Compound	Space group	Theory	E_f [eV/atom]
monoclinic thallium tin bromide (TlSnBr5)	C2/c	r²SCAN+rVV10	-0.78